compound; case; functional; remark; result
RuCp adsorbed on Ru(10-15); -; rev-vdW-DF2; this method missed its lab check; E_form (ref. Ru(s), CH₄(g), H₂(g)) 3.43 eV
SiH on Si-terminated tetragonal MoSi₂(112); -; rev-vdW-DF2; "this method missed its lab check; the surface itself rearranges"; formation energy ΔEf with respect to gaseous SiH₄ and H₂ -0.31 eV
Al(CH3CH(CH2)CH3)Cp adsorbed on Al-terminated θ-CuAl2(001); -; optB88-vdW//rev-vdW-DF2; "the same calculation in rev-vdW-DF2 missed its lab check; a bond is so stretched that an adsorbate may be little more than its pieces"; E_form (ref. Al(s), CH₄(g), H₂(g)) 7.12 eV
oxygen interstitial defect in a-In-Ga-O, In/Ga = 3/1; EF = Ec, μ = ½E(O₂), O_a–O_b peroxo species when q = 0, r(O_a–Ga) = 1.90 Å, r(O_a–In) = 2.24, 2.45 Å, r(O_b–In) = 2.18, 2.28 Å; DD-PBE0; "a learned potential made the glass; not checked against measurements, and a related check on crystals missed; a single hole may be bound too weakly; one site in one model"; formation energy at charge -1 0.63 eV
near-interfacial H_i defect in an a-SiO₂/a-InGaZnO₄ stack; 1.5 Å into the amorphous SiO₂ from interface 1, bonded to 1 O in charge +1 and to 1 In + 1 Zn in charge -1, EF at the VBM of amorphous InGaZnO₄, vs. H₂ molecules; HISS; "one site in one model; not checked against measurements"; formation energy of the defect with charge q = +1 -4.56 eV
HCOO/Mo(321) adsorption system; -; r²SCAN+rVV10//rev-vdW-DF2; the same calculation in rev-vdW-DF2 missed its lab check; reaction energy to form it from the gases H₂O, CH₄ and H₂ -0.39 eV
CHOH on Si-terminated tetragonal WSi₂(112); -; optB88-vdW//rev-vdW-DF2; "the same calculation in rev-vdW-DF2 missed its lab check; the surface itself rearranges"; reaction energy to form it from the gases CH₄, H₂O and H₂ 1.28 eV
CHCHCHCCCHO adsorbed on Ir(211); -; RPBE//rev-vdW-DF2; the same calculation in rev-vdW-DF2 missed its lab check; reaction energy to form it from the gases CH₄, H₂O and H₂ 7.98 eV
CHCHCHC(CH)CHC/Rh(111) adsorption system; -; r²SCAN+rVV10//rev-vdW-DF2; "the same calculation in rev-vdW-DF2 missed its lab check; the slab's lower magnetic state isn't used"; formation energy ΔEf with respect to gaseous CH₄ and H₂ 7.23 eV
F on O's site in amorphous In-Zn oxide (In:Zn = 5:1); at an O site originally bonded to In at 2.04 Å, In at 2.06 Å, In at 2.08 Å, Fermi level at the conduction band minimum, against ½F2 and ½O2; HSE06 (relaxed in HSE06); "a learned potential made the glass; not checked against measurements; one site in one model; the ion has left its site, so it's more like an interstitial near a neutral vacancy"; formation energy at charge -1 -0.10 eV
F_O defect in a-In-Ga-Zn-O with a cation ratio of In:Ga:Zn = 4:1:1; O site, original bond lengths 1.96 Å (Zn) and 2.09, 2.14, 2.20 Å (In), Fermi energy at the CBM, relative to ½F₂ and ½O₂; r2SCAN; "a learned potential made the glass; not checked against measurements; one site in one model"; formation energy at charge +1 -1.46 eV
fluorine interstitial (F_i) in a-InGaZnO₄ quenched at a rate of 270 K/ps; fluoride site in the -1 state, F–cation distances 2.04 Å (Zn) and 2.15 Å (In), EF at the CB edge, ref. ½F₂; HSE06; "a learned potential made the glass; not checked against measurements; one site in one model"; formation energy at charge -1 -3.54 eV